DFT results

Sr4La4Al6WSiO24 (space group No. 99) / r²SCAN / bulk modulus 196 GPa
Sc5SiTe5 (space group No. 12) / Ziman's formula (on r2SCAN's electron-phonon coupling, with PBEsol's spin-orbit correction) / rise of the phonon-limited resistivity with temperature at 300 K in r2SCAN, with any correction for spin-orbit coupling 0.369 % per K